First-principles data

BN (space group F-43m), Si on B's site next to a vacancy of N, charge 0, spin 1, about C3v symmetry, nucleus: B with 4 N at 1.55 to 1.58 Å, 2.65 Å from the atom with the most spin, mean of 6 alike by PBEsol on HSE06 geometries => isotropic hyperfine parameter a for ¹¹B 2.35 MHz, A_dip(¹¹B) (A∥ = A_iso + 2A_dip) 0.67 MHz, ¹¹B nuclear quadrupole coupling eQV_zz/h 0.14 MHz, local spin population from Voronoi analysis 0.005 electrons